PBE predicts that TiC on 1.2 nm HfO2 and 0.4 nm SiO2, oxygen plane with 3 C, contact plane with 4 W has a threshold voltage V_th of 0.524 V, a 2D carrier density in the channel of 4.00 10¹²/cm², a Φ_m,eff of 4.71 eV and a work of separation W_sep of 8.35 J m-2.